Calculated properties

Task: estimate the r²SCAN result for the (02$\bar{2}$1) facet of Co$_9$HoMg$_2$ (R$\bar{3}$m, No. 166).
Answer: surface energy per unit area 1.91 J/m^2

Q: What does r²SCAN give for the (01-12) surface of NaY2F7 (R-3m)?
A: The surface energy per unit area is 0.42 J/m^2.